DFT results

clean (110) surface of RuAl, surface Ru atom (bonded to 6 Al and 4 Ru, and to N of the adsorbate; 0.2 Å above the adsorbate-free surface's top heavy atom) beside intact adsorbed N2, adsorbed at an areal density of 1.00/nm²; r²SCAN ΔSCF on r²SCAN+rVV10 geometries (remark: its lab check passed, but had no case like this); Ru 3d5/2 BE shift from the substrate signal 0.43 eV; initial-state contribution to the Ru 3d5/2 core-level shift relative to the substrate peak 0.45 eV; screening component of the substrate-referenced ruthenium 3d5/2 binding-energy shift -0.02 eV